TASK gives monoclinic C$_{7}$H$_{4}$NiO$_{2}$S$_{7}$ (C2/c, no. 15) (external pressure of 4 GPa) a mean electron mass of 2.70 m_e.
r2SCAN+rVV10 gives RbLi2BrCl2 (Immm) (under uniaxial strain of -0.8% in the [010] direction) a mean electron mass of 0.41 m_e.
rev-vdW-DF2 predicts that monoclinic Mo$_{4}$Se$_{3}$Te$_{5}$ (Cm, no. 8) has a mean electron mass of 0.57 m_e.
MS-B86bl gives hexagonal LiAlO$_{2}$ (P6$_{3}$/mmc, no. 194) (external pressure of 4 GPa) a mean electron mass of 0.49 m_e.
r²SCAN predicts that RbKC2 (P-1) has a mean electron mass of 1.69 m_e.
LAK predicts that tetragonal CaC$_{4}$O$_{4}$ (I4$_{1}$/amd, no. 141) (uniaxially strained by +1.6% along [100], zero transverse strain) has a mean electron mass of 2.07 m_e.
HSE06 gives rhombohedral Al$_{4}$C$_{3}$ (R$\bar{3}$m, no. 166) (+1.2% shear, axes [1$\bar{1}$00] and [11$\bar{2}$0]) (remark: doubtful) a mean electron mass of 0.34 m_e.
r²SCAN gives KTaO3 (Pm-3m) a mean electron mass of 0.42 m_e. Measurements on it find an electron mass of 0.8 m_e (perovskite, density-of-states, Seebeck coefficient).
MGGAC predicts that triclinic In$_{4}$Hf$_{2}$SnO$_{12}$ (P1, no. 1) has a mean electron mass of 0.30 m_e.
HSE06+D3(BJ) predicts that triclinic CH$_{8}$N$_{4}$O$_{4}$Te (P$\bar{1}$, no. 2) (-2% (100) biaxial strain) has a mean electron mass of 0.91 m_e.
r²SCAN gives monoclinic Au$_{4}$In$_{4}$TeSe$_{7}$ (Pm, no. 6) a mean electron mass of 0.39 m_e.
HSE06+D3(BJ) gives triclinic C$_{8}$H$_{7}$BrO$_{2}$ (P$\bar{1}$, no. 2) a mean electron mass of 6.86 m_e.
rVV10 gives C8H7ClO2Ru (P-1) (at 4 GPa) (remark: doubtful: the cell isn't fully relaxed) a mean electron mass of 2.68 m_e.
PBEsol+D3(BJ) predicts that AlNSe2Zn2 (Cmc2_1, no. 36) has a mean electron mass of 0.15 m_e.
HSE06 gives rhombohedral Mg$_{3}$Cd$_{4}$Se$_{7}$ (R3m, no. 160) (using the Mg$_{3}$Zn$_{4}$Se$_{7}$ cell parameters) a mean electron mass of 0.18 m_e.
PBEsol predicts that high-pressure δ-V$_{2}$O$_{5}$ (remark: doubtful) has a mean electron mass of 1.21 m_e.
HSE06 predicts that tetragonal Pb$_{3}$Cd$_{2}$S$_{5}$ (I4/mmm, no. 139) (under biaxial strain of +1.5% in the (100) plane, other dimensions fixed) (remark: doubtful) has a mean electron mass of 0.28 m_e.
r2SCAN+rVV10 gives orthorhombic Hf$_{2}$SiGeO$_{8}$ (Cmmm, no. 65) a mean electron mass of 0.43 m_e.
mBJ predicts that triclinic CoGa$_{2}$SSe$_{3}$ (P1, no. 1) (remark: not the ground state; doubtful) has a mean electron mass of 2.40 m_e.
r2SCAN+rVV10 predicts that orthorhombic SnGeSe$_{2}$ (Pmn2$_{1}$, no. 31) has a mean electron mass of 0.32 m_e.
r²SCAN gives MgZn6S6Se (R3m) a mean electron mass of 0.19 m_e.
HSE06+D3(BJ) predicts that triclinic C$_{38}$H$_{40}$Cl$_{6}$N$_{6}$O$_{2}$S$_{2}$ (P$\bar{1}$, no. 2) (external pressure of 1 GPa) (remark: doubtful) has a mean electron mass of 1.00 m_e.
r²SCAN predicts that SrPdAs2O6 (R3m) has a mean electron mass of 1.04 m_e.
PBEsol gives Mg8SeTe7 (Fmm2) (-0.75% biaxial strain in the (100) plane) a mean electron mass of 0.18 m_e.